Formula  Symmetry  Case  Theory  Remark  Result
Ag1 F6 K2 W1  Fm-3m  -  PET-MAD-S 1.6 (machine-learned potential)  -  minimum optical phonon frequency ω_min at the Γ point (imaginary modes negative) -115.2 1/cm
CaCu2Ge2  I4/mmm  on the lattice of CeCu2Ge2  DFT-LDA  -  near-Fermi-level density of states (DOS, window half-width ≈ 0.2 eV) 0.291 states/eV per atom
Ge1 Pt6 Si2  P-6  +3% biaxial strain in the (0001) plane, other dimensions held  PET-OMat-S (machine-learned potential)  -  elastic strain energy 34.43 meV atom⁻¹; average in-plane stress (σ_xx + σ_yy)/2 (tensile > 0) 10.64 GPa
K1 Li1 Te1  P4/nmm  -  rev-vdW-DF2  doubtful  directional harmonic mean hole mass ⟨1/m_h*⟩⁻¹ 0.524 m0